We ran r2SCAN on SnO2 in Fddd, #70 and found that its energy of formation is -1.39 eV/atom. When SnO2 (tetragonal, P42/mnm) is measured, the formation enthalpy is -2.01 eV/atom (293 K).
We ran r2SCAN on Zn6S2Se3Te in P3m1, #156 and found that its energy of formation is -0.81 eV/atom.
We ran PET-MAD-S 1.6 (machine-learned potential) on LiAgGeS3 in P21, #4 and found that its energy of formation is -0.69 eV/atom.
When LaRu2Zn in P63/mmc is calculated with MACE-MPA-0 (machine-learned potential), the energy of formation is -0.17 eV/atom.
We ran PET-OMAD-S+D3(BJ) (machine-learned potential) on ordered In1.5Ga0.5S3 in R3, #146 and found that its energy of formation is -0.69 eV/atom.
We ran MACE-MPA-0 (machine-learned potential) on LaLuAl2O6 in P4/mmm, #123 and found that its energy of formation is -3.37 eV/atom.
When ordered In0.2Ga0.8Sb in R3m, #160 is calculated with PBE, the energy of formation is -0.14 eV/atom.
We ran PBE on ScPS4 in I-4, #82 and found that its energy of formation is -0.79 eV/atom.
When Cd3P2 in Pn-3m, #224 is calculated with MACE-MPA-0 (machine-learned potential), the energy of formation is 0.13 eV/atom. In experiments on Cd3P2 (P42/nmc), the formation enthalpy is -27.4 kcal/mol (298 K).
We ran r2SCAN on NiTaO4 in Cmmm (remark: doubtful: it includes the strain energy of another functional's geometry) and found that its energy of formation is -2.17 eV/atom.
We ran PET-OMAD-S (machine-learned potential) on CdHgZnS3 in Imm2, #44 and found that its energy of formation is -0.53 eV/atom.
When Pb2HfSnO6 in P4mm is calculated with PW91 (remark: doubtful: it includes the strain energy of another functional's geometry), the energy of formation is -1.98 eV/atom.
When ZrSn3S8 in C2/m, #12 is calculated with optB88-vdW, the energy of formation is -0.79 eV/atom.
When Pt3Mg3Ga2 in Pmm2, #25 is calculated with PBE, the energy of formation is -0.50 eV/atom.
We ran LDA on ordered RuGe0.5Si0.5 in P21, #4 (remark: doubtful: it includes the strain energy of another functional's geometry) and found that its energy of formation is -0.45 eV/atom.
When ordered CdS0.5Te0.5 in P3m1, #156 is calculated with SevenNet-0 (machine-learned potential), the energy of formation is -0.53 eV/atom.
We ran MACE-MPA-0 (machine-learned potential) on AgNi2Sn in Pmm2, #25 and found that its energy of formation is 0.01 eV/atom.
When 24R-SiC is calculated with PBE, the energy of formation is -0.27 eV/atom. Experimentally, SiC (phase not stated) has a formation enthalpy of -15 kcal/mol (298 K).
When ordered Ta0.5Nb0.5P in Cc, #9 is calculated with PBEsol, the energy of formation is -1.07 eV/atom.
We ran PBE on NaEuGa6 in P4/mmm, #123 and found that its energy of formation is -0.20 eV/atom.
When GaAl3As2Sb2 in P3m1 is calculated with PBE, the energy of formation is -0.26 eV/atom.
We ran r2SCAN on TiSiO4 in P2, #3 (remark: doubtful: it includes the strain energy of another functional's geometry) and found that its energy of formation is -3.11 eV/atom.
We ran PBE+U on BaMn4O8 in I4/m, #87 and found that its energy of formation is -2.13 eV/atom.
We ran optB88-vdW on Hg7S4Se3 in R3m, #160 and found that its energy of formation is -0.35 eV/atom.